Simulation summary

crystal & symmetry & system & functional & remark & result \\
\hline
monoclinic AgSbS3 & C2/m & - & DFT-r2SCAN & - & density 4.492 g/cm³; mean distance to the nearest neighbour 2.454 Å; lattice constant a 14.14 Å; lattice constant b 3.787 Å; lattice constant c 9.656 Å; β of the conventional cell 111.3 ° \\
L12-ordered Fe3Pt & - & Ga-for-Fe substitution (GaFe), site fraction 1/24 & MACE-MPA-0 (machine-learned potential) & - & substitution energy -0.8 eV \\
hexagonal TiTaAlC & P-6m2 & - & DFT-HSE06 & - & density of states within about 0.4 eV of the Fermi level 0.252 states/eV per atom \\
monoclinic Ga3Al2PAs4(010) slab & Cm & 6.0 Å thick film & r2SCAN+D3(BJ)-ATM & - & electron affinity 4.9 eV \\
trigonal YScCu2Ga2 & P-3m1 & - & PET-MAD-S 1.6 (machine-learned potential) & - & shear modulus (Hill average) 50.82 GPa; Young's modulus (Hill average) 127.2 GPa; elastic constant C11 181.0 GPa; elastic constant C12 58.17 GPa; elastic constant C13 45.38 GPa; elastic constant C33 123.6 GPa \\
Cu3Au-type MnNi3 & - & Mg-for-Mn substitution (MgMn), 25% Mg-doped & EV93 & - & density of states within about 0.4 eV of the Fermi level 0.983 states/eV per atom; spin polarisation near the Fermi level -7.74 %; net spin moment of the cell 15.78 μB; largest spin moment on one atom 3.249 μB \\
L12 Pd3Sn & Pm-3m & Mo-for-Sn substitution (MoSn), site fraction 1/8 & LDA+SOC & doubtful: the moment doesn't fit the electron count, so bands are partly filled on this k-mesh & net spin moment of the cell 1.355 μB; largest spin moment on one atom 0.591 μB; largest orbital moment on one atom, in size 0.021 μB \\
hexagonal Mn6Ge2P & P-62m & In-for-Ge substitution (InGe), site fraction 1/6 & DFT-PBEsol & - & lattice constant a 6.449 Å; lattice constant c 3.034 Å; mean distance from the doped site to its 9 nearest neighbours 2.600 Å; change in volume per atom 2.070 % \\
monoclinic MgCdZn2TeSe3 & Pm & - & DFT-r2SCAN & - & volume 27 Å³/atom \\
tetragonal HfTiAl2 & P4/mmm & neutral Al-on-Ti antisite defect (AlTi), supercell of 32 atoms & DFT-HSE06 & - & density of states within about 0.4 eV of the Fermi level 0.501 states/eV per atom \\
VB & Pnma & (001) surface, 8.5 Å film & DFT (LDA) & - & work function 4.6 eV \\
triclinic Sn2S3Se & P-1 & 2D form, 2 monolayers & r2SCAN+D3(BJ) & - & electron effective mass 0.35 m_e \\